Calculated properties

MgNiN in P4₂/mmc by PBEsol+DMFT → largest screened d-shell local moment in the paramagnetic phase 0.239 μB, largest instantaneous d-shell moment m_inst 1.049 μB
ZrNb₃CN₃ in P3m1 by PET-OMat-S (machine-learned potential) (remark: without LO-TO splitting) → highest optical phonon frequency at Γ 674 cm⁻¹
LaNi₄In₆ in I-42m, (001) surface, 14.2 Å film by BEEF-vdW → calculated bandgap energy 0.00 eV
TiW₂ in I4/mmm, (101) surface, 11.9 Å film by TASK → D(E) averaged from about 0.2 eV below to about 0.2 eV above EF 0.719 states/eV per atom
CaMgLa₂ in P4/mmm by GGA-PBEsol → elastic stiffness c13 24.10 GPa, elastic stiffness c33 27.22 GPa, elastic stiffness c44 28.35 GPa, Poisson's ratio νH in the Hill approximation 0.268, polycrystalline P-wave velocity 3.350 km s⁻¹, S-wave velocity of the polycrystalline material 1.886 km s⁻¹
ScZrBi in P4/nmm, (100) surface, 10.6 Å film by r2SCAN meta-GGA → D(E) averaged from about 0.2 eV below to about 0.2 eV above EF 1.034 states/eV per atom
NaCaIrH₆ in F-43m, neutral Ir_Na, 72-atom cell, from the pure elements by r2SCAN meta-GGA → formation enthalpy 4.79 eV
Ti5Si3 in P63/mcm, C substituting for Si, 1 in 12 by PET-MAD-S 1.6 (machine-learned potential) → substitutional energy 1.76 eV
Ba₃Mg₄Zn₄ in I-42m, La_Ba, 1 in 9 by mBEEF (remark: doubtful: it includes the strain energy of another functional's geometry) → substitutional energy -0.06 eV
FeCo₃ in R-3m, (11-20) surface, 6.2 Å film by r2SCAN meta-GGA → D(E) averaged from about 0.2 eV below to about 0.2 eV above EF 0.723 states/eV per atom, electron spin polarization in an energy window around EF -64.92 %, highest spin magnetic moment among all atomic sites 3.249 μB
In₂CoNiSb₂ in R3m, (11-20) surface, 6.5 Å film by HSE12 → D(E) averaged from about 0.2 eV below to about 0.2 eV above EF 0.447 states/eV per atom
NiAs-type titanium monoselenide, Y_Ti, 1 in 18 by HSE06 hybrid DFT → substitutional energy -0.51 eV